Computed values

At the HSE06 on r2SCAN geometries level, a Zn atom (bonded to 6 O at 2.03 to 2.38 Å) in am-InGaZnO₄ (defect-free, quenched sample 7) (remark: such values missed their lab check; a learned potential made the glass) shows a ⁶⁷Zn quadrupolar coupling constant C_Q of 21.6 MHz.